Computed values

rev-vdW-DF2 gives Sc(Me-amd)Cp adsorbed on Al/Sc-terminated Al3Sc(111) (Me-amd: N,N'-dimethylacetamidinate) a shortest bond from adsorbate Sc to surface Al of 2.83 Å, a shortest bond from adsorbate Sc to surface Sc of 3.50 Å, a shortest bond from adsorbate N to surface Sc of 2.35 Å, a longest Sc-N bond length within the adsorbate of 2.31 Å, a longest C-N bond length within the adsorbate of 1.48 Å and a longest Sc-C bond length within the adsorbate of 2.65 Å.